First-principles data

| formula | system | method | remark | O 1s XPS binding energy shift (initial-state approximation) referenced to the mean of all O sites in the defect-free film [eV] | initial-state O 1s core-level binding energy shift relative to the same atom in the defect-free structure [eV] |
|---|---|---|---|---|---|
| amorphous Ga-Zn-O with Ga:Zn = 1:1 | O atom (bonded to 2 Ga and 1 Zn; 3.62 Å from the defect) at an O vacancy holding one H (charge -1; as H on metal; the missing O was bonded to 2 Ga and 2 Zn; nearest metals Zn at 1.9 Å, Ga at 2.1 Å, Ga at 2.1 Å, Zn at 2.2 Å and Zn at 3.2 Å) | r2SCAN | not checked against measurements; a learned potential made the glass; metals trap two of the electrons, and in HSE06 such forms are almost never as stable as charge +1; without the cell's charged background, about 0.2 eV higher per unit of positive charge; with the core hole its sign may differ | -0.18 | -0.01 |
| amorphous mixed oxide of indium, gallium and zinc in the atomic proportions 5:1:6 | O atom (bonded to 1 In and 3 Zn; 3.02 Å from the defect) at an O vacancy (charge 0; the missing O was bonded to 1 In, 1 Ga and 2 Zn; nearest metals Ga at 1.5 Å, In at 2.0 Å, Zn at 2.1 Å, Zn at 2.8 Å and Zn at 2.9 Å) | r2SCAN | not checked against measurements; a learned potential made the glass; with the core hole its sign may differ | -0.06 | -0.05 |
| InGaZnO₄ in the amorphous state | O atom (bonded to 3 In and 1 Zn; 2.82 Å from the defect) at an O vacancy holding one H (charge -1; as H on metal; the missing O was bonded to 1 In and 2 Zn; nearest metals Zn at 1.9 Å, In at 2.2 Å, Zn at 2.4 Å, Ga at 3.0 Å and Zn at 3.5 Å) | r2SCAN | not checked against measurements; a learned potential made the glass; metals trap two of the electrons, and in HSE06 such forms are almost never as stable as charge +1; without the cell's charged background, about 0.2 eV higher per unit of positive charge; with the core hole its sign may differ | 0.09 | 0.41 |
| amorphous In-Zn-O with In:Zn = 1:5 | O atom (bonded to 1 In and 3 Zn; to 2 In and 3 Zn without the defect; 3.92 Å from the defect) at interstitial H (charge +1; as a hydroxyl; nearest metals Zn at 2.4 Å, Zn at 2.5 Å, Zn at 2.6 Å, Zn at 2.6 Å and Zn at 2.7 Å) | r2SCAN | not checked against measurements; a learned potential made the glass; includes a lasting rearrangement of the glass; without the cell's charged background, about 0.2 eV higher per unit of positive charge; with the core hole its sign may differ | -0.20 | -0.06 |
| amorphous mixed oxide of indium, gallium and zinc in the atomic proportions 3:1:2 | O atom (bonded to 3 In; 3.53 Å from the defect) at interstitial H (charge -1; as H on metal; nearest metals Zn at 1.7 Å, Zn at 1.7 Å, In at 3.0 Å, In at 3.2 Å and Ga at 3.3 Å) | r2SCAN | not checked against measurements; a learned potential made the glass; the structure isn't a minimum in HSE06; usually not the lowest form at this charge; includes a lasting rearrangement of the glass; without the cell's charged background, about 0.2 eV higher per unit of positive charge; with the core hole its sign may differ | -0.45 | 0.02 |
| amorphous Ga-Zn-O with Ga:Zn = 2:1 | O atom (bonded to 2 Ga and 1 Zn; 3.83 Å from the defect) at interstitial H (charge -1; as a hydroxyl; nearest metals Ga at 2.5 Å, Ga at 2.5 Å, Zn at 2.9 Å, Ga at 3.0 Å and Ga at 3.2 Å) | r2SCAN | not checked against measurements; a learned potential made the glass; metals trap two of the electrons, and in HSE06 such forms are almost never as stable as charge +1; includes a lasting rearrangement of the glass; without the cell's charged background, about 0.2 eV higher per unit of positive charge; with the core hole its sign may differ | -0.04 | -0.25 |
| amorphous In-Zn oxide (In:Zn = 2:1) | O atom (bonded to 3 In and 1 Zn; 3.47 Å from the defect) at an O vacancy holding two H (charge +2; as one H on metal and a hydroxyl; the missing O was bonded to 2 In and 2 Zn; nearest metals In at 2.0 Å, Zn at 2.1 Å, In at 2.7 Å, Zn at 3.3 Å and Zn at 3.4 Å) | r2SCAN | not checked against measurements; a learned potential made the glass; without the cell's charged background, about 0.2 eV higher per unit of positive charge; with the core hole its sign may differ | -0.25 | 0.10 |
| amorphous mixed oxide of indium, gallium and zinc in the atomic proportions 1:1:4 | O atom (bonded to 3 In and 1 Zn; 3.82 Å from the defect) at interstitial H (charge +1; as a hydroxyl; nearest metals Zn at 2.5 Å, Zn at 2.5 Å, In at 2.6 Å, Zn at 2.7 Å and In at 2.7 Å) | r2SCAN | not checked against measurements; a learned potential made the glass; includes a lasting rearrangement of the glass; without the cell's charged background, about 0.2 eV higher per unit of positive charge; with the core hole its sign may differ | -0.18 | 0.10 |
| amorphous mixed oxide of indium, gallium and zinc in the atomic proportions 1:3:2 | O atom (bonded to 3 Ga; 2.51 Å from the defect) at an O vacancy holding two H (charge 0; as two H on metals; the missing O was bonded to 2 Ga and 1 Zn; nearest metals Ga at 1.7 Å, Zn at 2.0 Å, Ga at 2.0 Å, Ga at 3.1 Å and In at 3.4 Å) | r2SCAN | not checked against measurements; a learned potential made the glass; with the core hole its sign may differ | 0.15 | 0.16 |
| amorphous In-Zn oxide (In:Zn = 1:1) | O atom (bonded to 4 Zn; 3.71 Å from the defect) at an O vacancy holding one H (charge -1; as H on metal; the missing O was bonded to 3 In and 1 Zn; nearest metals In at 1.7 Å, In at 2.3 Å, In at 2.5 Å, In at 2.5 Å and Zn at 3.5 Å) | r2SCAN | not checked against measurements; a learned potential made the glass; it may ionize in a larger cell; metals trap two of the electrons, and in HSE06 such forms are almost never as stable as charge +1; without the cell's charged background, about 0.2 eV higher per unit of positive charge; with the core hole its sign may differ | -0.61 | -0.36 |
| amorphous In-Ga-O with In:Ga = 3:1 | O atom (bonded to 3 In; 3.78 Å from the defect) at interstitial H (charge +1; as a hydroxyl; nearest metals In at 2.6 Å, In at 2.6 Å, Ga at 2.8 Å, In at 2.8 Å and In at 3.2 Å) | r2SCAN | not checked against measurements; a learned potential made the glass; includes a lasting rearrangement of the glass; without the cell's charged background, about 0.2 eV higher per unit of positive charge; with the core hole its sign may differ | -0.10 | -0.05 |
| amorphous Ga-Zn-O with Ga:Zn = 1:5 | O atom (neighbours Ga at 1.81 Å (which has 5 O), Ga at 1.83 Å (4 O), Zn at 1.92 Å (4 O); 3.01 Å from the defect) at an O vacancy holding one H (charge -1; as H on metal; the missing O was bonded to 2 Ga and 1 Zn; nearest metals Ga at 1.7 Å, Zn at 1.8 Å, Ga at 2.5 Å, Zn at 3.1 Å and Zn at 3.3 Å) | r2SCAN | not checked against measurements; a learned potential made the glass; metals trap two of the electrons, and in HSE06 such forms are almost never as stable as charge +1; without the cell's charged background, about 0.2 eV higher per unit of positive charge; with the core hole its sign may differ | -0.59 | -0.77 |
| amorphous In-Ga-O with In:Ga = 1:5 | O atom (bonded to 3 Ga; 3.94 Å from the defect) at an O vacancy (charge +2; the missing O was bonded to 4 Ga; nearest metals Ga at 2.2 Å, Ga at 2.2 Å, Ga at 2.5 Å, Ga at 2.7 Å and Ga at 3.5 Å) | r2SCAN | not checked against measurements; a learned potential made the glass; without the cell's charged background, about 0.2 eV higher per unit of positive charge; with the core hole its sign may differ | -0.07 | 0.49 |
| amorphous mixed oxide of indium, gallium and zinc in the atomic proportions 1:3:6 | O atom (bonded to 1 In, 1 Ga and 2 Zn; 3.99 Å from the defect) at interstitial H (charge +1; as a hydroxyl; nearest metals Zn at 2.4 Å, Zn at 2.5 Å, Zn at 2.7 Å, Ga at 2.9 Å and In at 2.9 Å) | r2SCAN | not checked against measurements; a learned potential made the glass; without the cell's charged background, about 0.2 eV higher per unit of positive charge; with the core hole its sign may differ | 0.18 | 0.17 |
| amorphous In-Ga-O with In:Ga = 1:1 | O atom (bonded to 3 In and 1 Ga; 2.75 Å from the defect) at interstitial H (charge -1; as H on metal; nearest metals Ga at 1.7 Å, Ga at 2.2 Å, In at 2.3 Å, In at 2.9 Å and Ga at 3.1 Å) | r2SCAN | not checked against measurements; a learned potential made the glass; usually not the lowest form at this charge; includes a lasting rearrangement of the glass; without the cell's charged background, about 0.2 eV higher per unit of positive charge; with the core hole its sign may differ | 0.32 | -0.08 |
| In₂O₃ in the amorphous state | O atom (bonded to 4 In; 3.76 Å from the defect) at an O vacancy holding two H (charge +2; as one H on metal and a hydroxyl; the missing O was bonded to 4 In; nearest metals In at 2.0 Å, In at 2.1 Å, In at 2.7 Å, In at 2.8 Å and In at 3.8 Å) | r2SCAN | not checked against measurements; a learned potential made the glass; without the cell's charged background, about 0.2 eV higher per unit of positive charge; with the core hole its sign may differ | 0.07 | 0.11 |